DFT results

IrNi₃Se₈ (P-3m1), two-dimensional crystal, number of layers: 2 | r²SCAN+D3(BJ) | mean NN distance: 2.384 angstrom | thickness between the outermost atoms: 7.534 angstrom | average interlayer spacing: 5.008 angstrom
TlO₃Cl(11-20) surface (R3m), 8.9 Å thick film | GAM | valence band maximum below the vacuum level: 6.64 eV
Cd₄SiGeSe₈ (Amm2) | GLLB-SC (remark: doubtful) | directional harmonic mean hole mass ⟨1/m_h*⟩⁻¹: 0.755 m₀
IrGe₄ (P3₁21), lutetium dopant on an iridium site, 1 in every 6 substituted | PBEsol | mean density of states in a window of roughly ±0.4 eV centred on E_F: 0.306 states/eV per atom